compound  symmetry  case  theory  result
ScTi3N4  Pm-3m  -  GGA-PBEsol  electrical resistivity of a square nanowire 8 nm wide at 300 K 21.3 micro-ohm cm
MoRuGe  F-43m  -  r²SCAN  cell volume per atom 16.7 A^3/atom
Sr9Mg4AgBi9  Pmc21  -  r2SCAN+rVV10  rigidity modulus 22 GPa; tensile modulus 54 GPa
AgCuNiO4  P2/m  -  r²SCAN  E_f -0.68 eV per atom
HgGa2GeAs4  I-42m  temperature: 300, grain: 50, mass of: Ge, mass: 28.1  Boltzmann equation in PET-MAD, on a structure that the potential relaxed and DFT didn't, with Ge's mass set to 28.1  off-diagonal share of the phonon thermal conductivity at 300 K (BTE, machine-learned force field, mass of one atomic species changed) 1.09 %; four-phonon scattering fraction for heat-carrying phonons at 300 K (BTE, MLIP, one element's mass changed) 12.0 %; phonon mean free path at 50% cumulative lattice thermal conductivity at 300 K (BTE, machine-learning potential, one element's mass changed) 92.1 nm; κ_lat(300 K) along the a axis from the BTE with MLIP force constants and mass substitution on one element 8.41 W/(m K); b-axis lattice thermal conductivity κ_lat at 300 K with mass substitution on one element (machine-learned interatomic potential, phonon BTE) 8.41 W/(m K); c-axis κ_L at 300 K (MLIP, phonon BTE, one element's mass modified) 6.79 W/(m K)
ZnBe4Te5  I-4m2  temperature: 300  r²SCAN  largest eigenvalue of κ_lat (r2SCAN, phonon BTE, T = 300 K) 29.23 W/(m K); direction-averaged phonon thermal conductivity of the isotopically pure crystal at 300 K from the Boltzmann transport equation with r2SCAN 29.14 W/(m K); four-phonon scattering rate of heat-carrying phonons normalized to their total rate at 300 K (Boltzmann equation, r2SCAN functional) 8.7 %; mean free path above which phonons carry half of the heat at 300 K (Boltzmann transport, r²SCAN) 99.7 nm; phononic thermal conductivity κ_ph parallel to the crystallographic a axis at 300 K from the BTE at the r2SCAN level 29.23 W/(m K); r2SCAN lattice thermal conductivity κ_L in the b direction at 300 K from the phonon Boltzmann equation 29.23 W/(m K)
half-Heusler YNiBi  F-43m  -  HSE  theoretical smallest direct band-gap energy E_g,dir 1.19 eV
CuCoO2 delafossite  -  temperature: 300  r2SCAN+U  largest eigenvalue of κ_lat (r2SCAN+U, phonon BTE, T = 300 K) 119.75 W/(m K); average lattice thermal conductivity of the isotopically pure crystal at 300 K (BTE, r2SCAN+U) 120.86 W/(m K); four-phonon scattering fraction for heat-carrying modes at 300 K from the Boltzmann transport equation with r2SCAN+U 11.4 %; Λ_50 (r2SCAN+U phonon BTE, 300 K) 141.9 nm; r2SCAN+U phonon thermal conductivity in the a direction at 300 K from Boltzmann transport theory 119.75 W/(m K); lattice thermal conductivity along the b axis at 300 K (BTE, r2SCAN+U) 119.75 W/(m K)